Simulation summary

At the DFT-r2SCAN level, InAs (F-43m) with Cd on 6.25% of the In sites (1.1×10²¹ cm⁻³) (periodic array of neutral dopants, at the undoped r2SCAN+rVV10 lattice) (remark: not checked against measurements) shows a spin-orbit-induced change in the band-filling energy Ev − EF of the undoped host at equivalent rigid-band hole doping of 0.102 eV.
At the DFT-r2SCAN level, 4H-SiC (P63mc) with Al on 6.25% of the Si sites (3.0×10²¹ cm⁻³) (periodic array of neutral dopants, site beside 4 C (hexagonal), at the undoped r2SCAN lattice, site symmetry 3m) (remark: not checked against measurements; another form is close in energy, and other methods may prefer it) shows a spin-orbit-induced change in the band-filling energy Ev − EF of the undoped host at equivalent rigid-band hole doping of 0.004 eV.
According to DFT-r2SCAN, bulk SnO2 (P42/mnm) in which Ta substitutes for 4.17 mol% of the Sn (dopant density 1.1×10²¹ cm⁻³) (periodic array of neutral dopants, at the undoped r2SCAN lattice) (remark: not checked against measurements) has a difference in Fermi level depth in the conduction band (with SOC minus without, undoped host, rigid bands, equal electron count) of -0.001 eV.
At the DFT-r2SCAN level, cubic SiC (3C, F-43m) with 3.12% of the silicon atoms replaced by aluminum (1.5×10²¹ cm⁻³) (periodic array of neutral dopants, at the undoped r2SCAN lattice) (remark: not checked against measurements) shows a spin-orbit-induced change in the band-filling energy Ev − EF of the undoped host at equivalent rigid-band hole doping of 0.005 eV.
At the DFT-r2SCAN level, P63mc 4H-SiC with 0.781% substitution of C by P (3.8×10²⁰ cm⁻³) (periodic array of neutral dopants, site beside 4 Si (quasi-cubic), at the undoped r2SCAN lattice, site symmetry 3m) (remark: not checked against measurements; another form is close in energy, and other methods may prefer it) shows a difference in Fermi level depth in the conduction band (with SOC minus without, undoped host, rigid bands, equal electron count) of 0.000 eV.
At the DFT-r2SCAN level, SiGe (F-43m) with In on 1.56% of the Si sites (3.7×10²⁰ cm⁻³) (ordered alloy, periodic array of neutral dopants, at the undoped r2SCAN lattice) (remark: not checked against measurements) shows a spin-orbit-induced change in the band-filling energy Ev − EF of the undoped host at equivalent rigid-band hole doping of 0.053 eV.
At the DFT-r2SCAN level, GaAs (F-43m) with Be on 6.25% of the Ga sites (1.4×10²¹ cm⁻³) (periodic array of neutral dopants, at the undoped r2SCAN lattice) (remark: not checked against measurements) shows a spin-orbit-induced change in the band-filling energy Ev − EF of the undoped host at equivalent rigid-band hole doping of 0.102 eV.
According to DFT-r2SCAN, Si (Fd-3m) doped with 1.56 at.% substitutional Sb (7.7×10²⁰ cm⁻³) (periodic array of neutral dopants, at the undoped r2SCAN lattice) (remark: not checked against measurements) has a difference in Fermi level depth in the conduction band (with SOC minus without, undoped host, rigid bands, equal electron count) of 0.000 eV.
According to DFT-r2SCAN, InP (F-43m) at 6.25% S occupancy of the P site (1.2×10²¹ S atoms per cm³) (periodic array of neutral dopants, at the undoped r2SCAN+rVV10 lattice) (remark: not checked against measurements) has a difference in Fermi level depth in the conduction band (with SOC minus without, undoped host, rigid bands, equal electron count) of -0.002 eV.
According to DFT-r2SCAN, F-43m InAs containing 6.6×10²⁰ cm⁻³ of Ge_In defects (3.7% of In sites) (periodic array of neutral dopants, at the undoped r2SCAN+rVV10 lattice) (remark: not checked against measurements) has a difference in Fermi level depth in the conduction band (with SOC minus without, undoped host, rigid bands, equal electron count) of -0.002 eV.
At the DFT-r2SCAN level, bulk SnO2 (P42/mnm) in which Sb substitutes for 4.17 mol% of the Sn (dopant density 1.1×10²¹ cm⁻³) (periodic array of neutral dopants, at the undoped r2SCAN lattice) (remark: not checked against measurements) shows a difference in Fermi level depth in the conduction band (with SOC minus without, undoped host, rigid bands, equal electron count) of -0.001 eV.
According to DFT-r2SCAN, F-43m InP containing 6.1×10²⁰ cm⁻³ of S_P defects (3.12% of P sites) (periodic array of neutral dopants, at the undoped r2SCAN+rVV10 lattice) (remark: not checked against measurements) has a difference in Fermi level depth in the conduction band (with SOC minus without, undoped host, rigid bands, equal electron count) of -0.003 eV.
According to DFT-r2SCAN, cubic SiC (3C, F-43m) with 6.25% of the silicon atoms replaced by boron (3.0×10²¹ cm⁻³) (periodic array of neutral dopants, at the undoped r2SCAN lattice) (remark: not checked against measurements) has a spin-orbit-induced change in the band-filling energy Ev − EF of the undoped host at equivalent rigid-band hole doping of 0.005 eV.
At the DFT-r2SCAN level, β-Ga2O3 (C2/m) with Nb on 2.5% of the Ga sites (9.5×10²⁰ cm⁻³) (periodic array of neutral dopants, site beside 6 O, at the undoped r2SCAN lattice, site symmetry m) (remark: not checked against measurements; dopant states pin the Fermi level, so the carrier count is an estimate) shows a difference in Fermi level depth in the conduction band (with SOC minus without, undoped host, rigid bands, equal electron count) of 0.000 eV.
According to DFT-r2SCAN, ZnO (P63mc) with I on 2.78% of the O sites (1.2×10²¹ cm⁻³) (periodic array of neutral dopants, at the undoped r2SCAN lattice) (remark: not checked against measurements) has a difference in Fermi level depth in the conduction band (with SOC minus without, undoped host, rigid bands, equal electron count) of 0.001 eV.
At the DFT-r2SCAN level, InP (F-43m) with Mg on 3.7% of the In sites (7.3×10²⁰ cm⁻³) (periodic array of neutral dopants, at the undoped r2SCAN+rVV10 lattice) (remark: not checked against measurements) shows a spin-orbit-induced change in the band-filling energy Ev − EF of the undoped host at equivalent rigid-band hole doping of 0.027 eV.
According to DFT-r2SCAN, F-43m 3C-SiC with 0.926% As occupancy of the C site (4.5×10²⁰ cm⁻³) (periodic array of neutral dopants, at the undoped r2SCAN lattice) (remark: not checked against measurements) has a difference in Fermi level depth in the conduction band (with SOC minus without, undoped host, rigid bands, equal electron count) of -0.001 eV.
At the DFT-r2SCAN level, β-Ga2O3 (C2/m) with W on 8.33% of the Ga sites (3.2×10²¹ cm⁻³) (periodic array of neutral dopants, site beside 6 O, at the undoped r2SCAN lattice, site symmetry m) (remark: not checked against measurements; dopant states pin the Fermi level, so the carrier count is an estimate) shows a difference in Fermi level depth in the conduction band (with SOC minus without, undoped host, rigid bands, equal electron count) of 0.000 eV.
At the DFT-r2SCAN level, GaAs (F-43m) with Te on 3.12% of the As sites (6.9×10²⁰ cm⁻³) (periodic array of neutral dopants, at the undoped r2SCAN lattice) (remark: not checked against measurements) shows a difference in Fermi level depth in the conduction band (with SOC minus without, undoped host, rigid bands, equal electron count) of -0.001 eV.
According to DFT-r2SCAN, F-43m InAs containing 5.6×10²⁰ cm⁻³ of Se_As defects (3.12% of As sites) (periodic array of neutral dopants, at the undoped r2SCAN+rVV10 lattice) (remark: not checked against measurements) has a difference in Fermi level depth in the conduction band (with SOC minus without, undoped host, rigid bands, equal electron count) of -0.003 eV.
According to DFT-r2SCAN, cubic SiC (3C, F-43m) with 3.12% of the silicon atoms replaced by phosphorus (1.5×10²¹ cm⁻³) (periodic array of neutral dopants, at the undoped r2SCAN lattice) (remark: not checked against measurements) has a difference in Fermi level depth in the conduction band (with SOC minus without, undoped host, rigid bands, equal electron count) of 0.000 eV.
At the DFT-r2SCAN level, SnO2 (P42/mnm) with F on 1.04% of the O sites (5.7×10²⁰ cm⁻³) (periodic array of neutral dopants, at the undoped r2SCAN lattice) (remark: not checked against measurements) shows a difference in Fermi level depth in the conduction band (with SOC minus without, undoped host, rigid bands, equal electron count) of -0.001 eV.
At the DFT-r2SCAN level, the P-4m2 phase of Si3Ge in which aluminum substitutes for 4.17% of the silicon atoms (1.5×10²¹ dopants per cm³) (ordered alloy, periodic array of neutral dopants, site beside 2 Si and 2 Ge, at the undoped r2SCAN lattice, site symmetry mm2) (remark: not checked against measurements; another form is close in energy, and other methods may prefer it) shows a spin-orbit-induced change in the band-filling energy Ev − EF of the undoped host at equivalent rigid-band hole doping of 0.037 eV.
At the DFT-r2SCAN level, F-43m SiGe containing 7.3×10²⁰ cm⁻³ of B_Si defects (3.12% of Si sites) (ordered alloy, periodic array of neutral dopants, at the undoped r2SCAN lattice) (remark: not checked against measurements) shows a spin-orbit-induced change in the band-filling energy Ev − EF of the undoped host at equivalent rigid-band hole doping of 0.055 eV.
According to DFT-r2SCAN, F-43m GaAs containing 6.9×10²⁰ cm⁻³ of Si_As defects (3.12% of As sites) (periodic array of neutral dopants, at the undoped r2SCAN lattice) (remark: not checked against measurements) has a spin-orbit-induced change in the band-filling energy Ev − EF of the undoped host at equivalent rigid-band hole doping of 0.097 eV.
At the r2SCAN on r2SCAN+rVV10 geometries level, 2H-MoS2 (P63/mmc) with Re on 12.5% of the Mo sites (2.3×10²¹ cm⁻³) (bulk layered crystal, periodic array of neutral dopants, at the undoped r2SCAN+rVV10 lattice) (remark: not checked against measurements) shows a difference in Fermi level depth in the conduction band (with SOC minus without, undoped host, rigid bands, equal electron count) of 0.000 eV.
At the r2SCAN on r2SCAN+rVV10 geometries level, 2H-MoTe2 (P63/mmc) with Ta on 3.12% of the Mo sites (4.1×10²⁰ cm⁻³) (bulk layered crystal, periodic array of neutral dopants, at the undoped r2SCAN+rVV10 lattice) (remark: not checked against measurements) shows a spin-orbit-induced change in the band-filling energy Ev − EF of the undoped host at equivalent rigid-band hole doping of -0.017 eV.
According to DFT-r2SCAN, Ge (Fd-3m) with Tl on 3.12% of the Ge sites (1.4×10²¹ cm⁻³) (periodic array of neutral dopants, at the undoped r2SCAN lattice, conduction band edge taken at L) (remark: not checked against measurements) has a spin-orbit-induced change in the band-filling energy Ev − EF of the undoped host at equivalent rigid-band hole doping of 0.092 eV.
According to DFT-r2SCAN, F-43m InP containing 7.3×10²⁰ cm⁻³ of Sn_In defects (3.7% of In sites) (periodic array of neutral dopants, at the undoped r2SCAN+rVV10 lattice) (remark: not checked against measurements) has a difference in Fermi level depth in the conduction band (with SOC minus without, undoped host, rigid bands, equal electron count) of -0.002 eV.
At the DFT-r2SCAN level, cubic SiC (3C, F-43m) with 3.12% of the silicon atoms replaced by antimony (1.5×10²¹ cm⁻³) (periodic array of neutral dopants, at the undoped r2SCAN lattice) (remark: not checked against measurements) shows a difference in Fermi level depth in the conduction band (with SOC minus without, undoped host, rigid bands, equal electron count) of 0.000 eV.
At the DFT-r2SCAN level, InAs (F-43m) with Se on 3.7% of the As sites (6.6×10²⁰ cm⁻³) (periodic array of neutral dopants, at the undoped r2SCAN+rVV10 lattice) (remark: not checked against measurements) shows a difference in Fermi level depth in the conduction band (with SOC minus without, undoped host, rigid bands, equal electron count) of -0.002 eV.